Calculated properties

Crystal; Symmetry; System; Method; Shortest interatomic distance to O at the core in charge state 0 [angstrom]; Löwdin Q(O), core site, charge state 0 [e]; Distance from the dislocation core center to the most stable site, q = 0 [angstrom]; Excess Voronoi volume, in the undecorated dislocation core, of the lowest-energy site for defect charge 0 [%]
BAs; F-43m; interstitial O at the B core of the 90° Shockley partial, Burgers vector 1/6⟨112⟩, line along ⟨110⟩, glide plane (111), core structure: glide set, with the double-period reconstruction, one defect per 13.5 Å of line; r²SCAN; 1.37; -0.44; 1.4; -0.8